glassy InGaZnO4, In atom (bonded to 5 O; 2.93 Å from the defect) at interstitial H (charge -1; as a hydroxyl; nearest metals Ga at 2.4 Å, In at 2.5 Å, In at 2.7 Å, In at 2.9 Å and In at 3.1 Å) by r2SCAN (remark: such values missed their lab check, which had only other elements; a learned potential made the glass; metals trap two of the electrons, and in HSE06 such forms are almost never as stable as charge +1; includes a lasting rearrangement of the glass; the sign means little, as η is near 1) -> ¹¹⁵In quadrupole coupling C_Q (eQV_zz/h) -136 MHz, asymmetry parameter of the nuclear quadrupole interaction 0.97